Simulation summary

We ran rev-vdW-DF2 on an ordered monolayer of the amine C4H11N (R-NH2 → RNH2*, R = butyl) on bare Ru(10-10) (3.49 molecules per nm², 2 per cell) (remark: this kind of calculation missed its lab check) and found that its molecular layer thickness, taken as the vertical distance from the uncoated surface's top atom to the layer's top atom, H not counted is 5.2 angstrom.

We ran HSE06-D3(BJ)//r2SCAN+rVV10 on the reaction O-H* + GaEt3 → O-GaEt2* + C2H6 (first ligand exchange) on amorphous InGaZnO4 with 6.9 OH per nm² (1.16 nm² cell) (remark: one patch of a glass that a learned potential made) and found that its post-reaction slab LUMO (vs. vacuum, any volatile product removed) is -3.81 eV.

When a surface Hf atom (bonded to 5 O, and to Cl of the adsorbate; 0.9 Å below the adsorbate-free surface's top heavy atom; one of 2 alike) beside intact adsorbed SiCl4 on clean monoclinic HfO2(001) slab (adsorbate coverage of 0.95 per nm²) is calculated with r2SCAN on r2SCAN+rVV10 geometries (remark: the surface is metastable, as it has a lower form; at best metastable, as a reacted form is lower), the net Bader charge of the hafnium atom in the ground state is 2.59 e, the final-state Bader charge of Hf, including the core-hole charge is 2.70 e and the range of initial-state Hf 4f7/2 core-level shifts among like atoms (max − min) is 0.08 eV.

When N on O's site next to a vacancy of O in alpha-Al2O3 (R-3c) (net spin 1 μB at charge 0 and 0 μB at charge -1) is calculated with HISS (remark: such values missed their lab check), the Franck–Condon relaxation energy in charge state 0 after a vertical transition from charge state -1 is 1.77 eV, the mean number of phonons emitted (Huang–Rhys factor) on relaxing in charge state 0 from the charge -1 geometry is 29, the effective phonon energy ħΩ in charge state 0, along the 0/-1 configuration coordinate is 54 meV, the Franck–Condon relaxation energy in charge state -1 after a vertical transition from charge state 0 is 1.68 eV, the mean number of phonons emitted (Huang–Rhys factor) on relaxing in charge state -1 from the charge 0 geometry is 29 and the effective phonon energy ħΩ in charge state -1, along the 0/-1 configuration coordinate is 51 meV.

When S migration by the interstitial mechanism in TaSi2 (P6222) (at rest S takes a site of Si and pushes that atom out, in the fastest direction, along [001], under 1 bar of S2, as if the solution stayed dilute and no compound formed) is calculated with r2SCAN + harmonic transition-state theory (remark: not checked against measurements; one saddle of the network is mostly a move of host atoms, with an assumed prefactor; reaching this path from the most stable site may cost more), the log₁₀ of the permeability Φ (atoms m⁻¹ s⁻¹) at 100 °C is -56.0, the log₁₀ of the permeability Φ (atoms m⁻¹ s⁻¹) at 400 °C is -23.5 and the log₁₀ of the permeability Φ (atoms m⁻¹ s⁻¹) at 800 °C is -8.4.

We ran r2SCAN ΔSCF on non-crystalline In-Zn oxide of metal composition In:Zn = 1:2 (in the absence of defects) (remark: such values missed their lab check; a learned potential made the glass) and found that its sample-minus-crystalline ZnO shift in the mean O 1s − Zn 2p binding-energy difference, max over 7 quenched samples is -0.45 eV and its spread (1 SD) of the change in the mean O 1s − Zn 2p core-level binding energy separation among 7 quenched structures is 0.05 eV.

When an O atom (bonded to 2 In and 1 Ga; 2.72 Å from the defect) at interstitial H (charge -1; as H on metal; nearest metals Ga at 1.6 Å, In at 2.1 Å, In at 2.6 Å, In at 3.2 Å and In at 3.5 Å) in non-crystalline In-Ga oxide of metal composition In:Ga = 2:1 is calculated with r²SCAN (remark: such values missed their lab check; a learned potential made the glass; usually not the lowest form at this charge), the ¹⁷O NMR quadrupolar coupling parameter C_Q is 5.23 MHz and the electric-field-gradient (EFG) asymmetry η is 0.08.

We ran harmonic transition-state theory on RPBE//rev-vdW-DF2 on the elementary step H2O* → OH* + H* on CO-covered Mo(110) with 12.5 preadsorbed CO per nm² (surface cell area 1.12 nm²) (remark: the reactant is unbound in this method, so this means little) and found that its log10(k1/s⁻¹), forward step, T = 200 °C is 8.2, its log10(k1/s⁻¹), forward step, T = 300 °C is 9.1 and its log10(k1/s⁻¹), forward step, T = 400 °C is 9.8.

We ran HSE on a Bi_Y center in cubic yttrium(III) oxide (Ia-3) (charge -3, spin 1/2, on the Y site with 6 O at a mean 2.28 Å, about C1 symmetry, nucleus: O with 3 Y at 2.20 to 2.26 Å and 1 Bi at 2.36 Å, 2.36 Å from the atom with the most spin) (remark: this charge is never the stable one) and found that its ¹⁷O hyperfine coupling (Axx + Ayy + Azz)/3 is -16.4 MHz, its axial component of the ¹⁷O hyperfine tensor, (A∥ − A_iso)/2 is -7.79 MHz, its ¹⁷O quadrupole coupling constant is -2.88 MHz, its EFG asymmetry (Vxx − Vyy)/Vzz is 0.25, its atomic spin population (Voronoi partitioning) is 0.061 electrons and its PAW-sphere s spin population of the atom is 0.002 electrons.

When AlN, layered hexagonal, buckling suppressed by constraint, cation-site dopants Be (16.7%) and Si (16.7%) (fully relaxed, single Al32Be8Si8N48 SQS) is calculated with r²SCAN (remark: not checked against measurements), the energy relative to the wurtzite phase is 315.5 meV per formula unit.

When an O atom (bonded to 3 In; 3.09 Å from the defect) at an O vacancy holding one H (charge +1; as H on metal; the missing O was bonded to 2 In, 1 Ga and 1 Zn; nearest metals Zn at 2.0 Å, In at 2.2 Å, In at 2.3 Å, Ga at 2.5 Å and In at 3.3 Å) in a-InGaZnO (In:Ga:Zn = 1:2:1) is calculated with HSE06 on r2SCAN geometries (remark: such values missed their lab check; a learned potential made the glass), the ¹⁷O NMR quadrupolar coupling parameter C_Q is 5.35 MHz.

When an O atom (neighbours Zn at 1.95 Å (which has 4 O), In at 2.09 Å (5 O), In at 2.16 Å (6 O), In at 2.32 Å (6 O)) in non-crystalline In-Zn oxide of metal composition In:Zn = 1:3 (sample 7, generated by quenching, no defect introduced, smeared by 1 eV, energy axis anchored to the peak position measured for ZnO) is calculated with r2SCAN with half a core hole (remark: not checked against measurements; a learned potential made the glass), the oxygen K-edge photoabsorption cross section at peak 1 of 3 is 0.87 Mb, the absolute height of the 2nd of 3 peaks in the oxygen K-edge absorption spectrum is 0.82 Mb and the O K-edge XANES peak cross-section (peak 3 of 3) is 1.01 Mb.

When vanadium substituting for Ga in ordered Ga0.25Al0.75P (P-43m) (ordered alloy) is calculated with r2SCAN with HSE06 band edges (remark: this method missed its lab check), the highest thermodynamically stable charge state is 1 e and the minimum stable charge state is -1 e.

We ran ωB97M-V//ωB97X-D3(BJ) on gaseous ReClF5 and found that its spin multiplicity of the ground state is 2.

We ran B3LYP-D4/C-PCM on the second saddle point along the reaction path for In–As bond rupture by HF in water-solvated In(OH)2(H2O)-AsH2 (cluster model for InAs) (no further explicit waters, etchant at 1 mol/L, a path on which the metal first binds the new group; at this point: In-F forms and H transfer) and found that its distance between the central In and the leaving As is 2.630 angstrom, its modulus of the imaginary frequency ωi is 116 cm⁻¹, its length of the forming In–F bond is 2.728 angstrom and its angle of the bond being formed to the leaving-group bond is 81 °.

We ran harmonic transition-state theory on optB88-vdW//rev-vdW-DF2 on the surface reaction between Zn(C2H5)2F* and WOF3* giving WO(C2H5)F3* and Zn(C2H5)F* on tungsten (110) (remark: the same calculation in rev-vdW-DF2 missed its lab check on barriers; an adsorbate has partly split; the path's real top is probably higher; only an estimate, as no saddle converged) and found that its log₁₀(k1/s⁻¹), forward step, per site with θ = 1 for each adsorbed reactant, T = 200 °C is 3.0, its log₁₀(k1/s⁻¹), forward step, per site with θ = 1 for each adsorbed reactant, T = 300 °C is 4.7, its log₁₀(k1/s⁻¹), forward step, per site with θ = 1 for each adsorbed reactant, T = 400 °C is 5.8 and its log10 of the reverse reaction rate per site in s⁻¹ at unit coverages and 300 °C is 6.3.

When a Si dangling bond (backed by two Si and one O) near the interface of HfO2 on Si(001) (0.6 Å into the Si from interface 2, the lower (001) face of Si against HfO2, total charge 0, reaction: among the atoms of Si-F + H2O, a step that breaks Si-F, Hf-O, O-Hf, Hf-O and O-H and forms Si-O, O-Hf, O-H, Hf-F and Hf-O) is calculated with r2SCAN+rVV10 + transition-state theory with a kT/h prefactor (remark: one path at one site in one model; a more direct path may be much lower; an end point may not be fully relaxed; the products have a lower arrangement; not checked against measurements), the log10 of the ZPE-corrected reverse rate constant in s⁻¹ at 125 °C is 7.4 and the log10 of the ZPE-corrected reverse rate constant in s⁻¹ at 400 °C is 9.9.

When a surface Si atom (bonded to 3 N, and to O of the adsorbate; 1.8 Å below the adsorbate-free surface's top heavy atom) beside reacted O3 (split into H2NO (with NH2 from the slab, with no bond to the surface) and O2 (on Si)) on Si3N4(10-10) (β phase, NH2: 4.5 nm⁻², NH: 4.5 nm⁻²) (adsorbate coverage of 0.76 per nm²) is calculated with r2SCAN on r2SCAN+rVV10 geometries (remark: other products may be lower), the net Bader charge of the silicon atom in the ground state is 3.10 e and the final-state Bader charge of Si, including the core-hole charge is 3.11 e.

We ran r2SCAN ΔSCF on r2SCAN+rVV10 geometries on an F atom (bonded to Si of the surface; one of 2 alike) of reacted SF6 (split into F4S (with no bond to the surface) and 2 × F (on Si)) on NH2- and H-passivated Si(100)-2×1 (one of each per dimer, NH2 lining one side of the row and H the other) (adsorbate coverage of 0.85 per nm²) (remark: not checked against measurements; other products may be lower) and found that its F 1s core-electron binding energy shift (ΔCEBE) relative to F bound to S in an isolated SF6 molecule is -4.99 eV, its initial-state contribution to the fluorine 1s chemical shift from fluorine bonded to sulfur in SF6 vapour is -2.68 eV and its electronic relaxation part of the fluorine 1s XPS shift, referenced to F attached to S in SF6 vapour is -2.31 eV.

We ran ωB97M-V/C-PCM//B3LYP-D4 on the aqueous cleavage of the Si-N bond of Si(SiH3)(NH2)2-NHSiH3 (a cluster model of silicon-rich nitride) by water (helped by H3PO4) (microsolvated by 3 extra waters, 1 mol/L etchant, associative route) (remark: this method missed its lab check; probably overstates the barrier, as another protonated group would leave first; another of the molecules may react from a side branch more easily; ωB97M-V's Si-N barriers are far below those from measured etch rates) and found that its Gibbs free energy barrier at 25 °C (largest rise from the reactants or any preceding minimum) is 51.0 kJ/mol and its log10 of the reaction rate per bond in 1/s from the Eyring equation at 25 °C with 1 M etchant is 3.9.

We ran r²SCAN on a Tc_Zr center in monoclinic zirconium oxide (P21/c) (overall spin moment 2 μB when the defect charge is +1, 3 μB when it is 0) (remark: such energies were too low in their lab check) and found that its Eem^vert (e⁻ capture, initial q = +1) is 1.28 eV and its vertical photoionization energy for electron emission from charge state 0 is 3.84 eV.

We ran r²SCAN on the W_Hf–N_O complex in ordered Hf0.5Zr0.5O2 (Pc) (chemically ordered alloy, most stable configuration at every charge state) (remark: its two charges lie on unlike sites or axes; not checked against measurements) and found that its (0/−1) level relative to the valence band maximum is 3.38 eV, its shift per unit pressure of the (0/-1) defect level measured from the valence band edge, ET − EV is -9 meV/GPa and its ∂(E_CBM − ε(0/-1))/∂P is 22 meV/GPa.

When one Ar atom in Na2Si2O5 (amorphous) (min.-energy site, 1 cell, d(center–nearest atom) = 2.82 Å in pristine glass, min. contact d(Ar···Na) = 2.89 Å) is calculated with PBE0-D3(BJ) on r2SCAN+rVV10 geometries (remark: not checked against measurements; a learned potential made the glass), the energy of solution from the gas phase (negative if energetically favourable) is -0.04 eV.

We ran ωB97M-V//r2SCAN+rVV10 on the reaction O-InMe(dmp)* + O3 → O-In(dmp)(OOOMe)* (oxidant's insertion; following O-H* + InMe2(dmp) → O-InMe(dmp)* + CH4; the grafted In is bonded to one O of the surface; dmp = 3-dimethylaminopropyl) on α-cristobalite SiO2(101) with 4.9 single Si-OH groups per nm² (1.63 nm² surface cell) (remark: not checked against measurements) and found that its energy of the product relative to the separated reactants is -3.19 eV.

When interstitial P in the subsurface of Al-terminated Al3Ti(110) (1.4 P atoms/nm², lowest-energy site within 2.15 Å below the surface) is calculated with rev-vdW-DF2 (remark: a host atom moved far off its site; metastable, as a structure with a displaced host atom lies over 1 eV lower), the lowest of the three vibrational frequencies of P (host atoms fixed) is 238 cm⁻¹, the intermediate frequency among the three frozen-host vibrational modes of the phosphorus atom is 266 cm⁻¹ and the vibrational wavenumber of P in the frozen host (highest of its three modes) is 354 cm⁻¹.

We ran ωB97M-V/SMD//B3LYP-D4 on the aqueous cleavage of the Si-N bond of Si(OH)3-NH2 (a cluster model of silicon nitride) by HF (4 further explicit waters, etchant at 1 mol/L, associative path) (remark: this method missed its lab check; ωB97M-V's Si-N barriers are far below those from measured etch rates) and found that its Gibbs free energy barrier at 25 °C (largest rise from the reactants or any preceding minimum) is 15.7 kJ/mol and its log10 of the reaction rate per bond in 1/s from the Eyring equation at 25 °C with 1 M etchant is 10.0.

We ran GGA-PBEsol on scandium mononitride (Fm-3m) (sheared along [11-2] on (111), cell otherwise free to relax) (remark: not checked against measurements; in r2SCAN an instability sets in before the peak) and found that its engineering shear strain γ at the ideal shear strength is 42 %.

We ran rev-vdW-DF2//r2SCAN+rVV10 on the etch step (*Ge)(*GeH)2Ge(OH) + HF(g) → (*Ge)(*GeH)GeF(OH) + *GeH2 (HF breaking the Ge-Ge chain bond) on (110)-oriented germanium in which every top surface atom carries one H atom (1.36 nm² surface cell) (remark: r2SCAN+rVV10 missed its lab check on barriers) and found that its E_act (adsorbed reactants → TS) is 2.00 eV, its ΔE‡ measured from the separated reactants is 1.48 eV and its ΔE‡_rev is 0.95 eV.

We ran r2SCAN on r2SCAN+rVV10 geometries on a surface Al atom (bonded to 3 N, and to O of the adsorbate; level with the adsorbate-free surface's top heavy atom; Al-N 1.78 to 1.92 Å, Al-adsorbate O 1.82 Å) beside intact adsorbed W(CO)6 on clean (10-10) surface of AlN (adsorbate coverage of 1.08 per nm²) (remark: at best metastable, as a reacted form is lower; a bond of the surface opens) and found that its net Bader charge of the aluminum atom in the ground state is 2.42 e and its final-state Bader charge of Al, including the core-hole charge is 2.75 e.

We ran r2SCAN+rVV10 on the reaction OH* + H2O2 → OOH* + H2O (surface group's replacement) on hydroxylated hexagonal La2O3(0001), with 10.0 OH per nm² (1.20 nm² cell) and found that its Bader charge of the reacting H atom at the transition state is 0.62 e.

When an O atom (bonded to 2 In and 2 Ga at 1.85 to 2.46 Å) in non-crystalline In-Ga oxide of metal composition In:Ga = 1:2 (undefected host, quenched structure no. 7) is calculated with LAK on r2SCAN geometries (remark: such values missed their lab check; a learned potential made the glass), the ¹⁷O NMR quadrupolar coupling parameter C_Q is -3.14 MHz.

We ran GGA-PBEsol on Co_5 on clean RuAl(110) (lowest-energy geometry found, no chemical reaction with the support) (remark: the same calculation in r2SCAN+rVV10 missed its lab check) and found that its Eb/n relative to isolated adatoms (positive = attractive) is 0.32 eV, its excess energy per atom relative to the bulk metal is 0.78 eV, its binding energy per atom relative to free atoms (positive = bound) is 5.04 eV and its fragmentation energy, N → 3 + 2 atoms, both fragments adsorbed is 1.24 eV.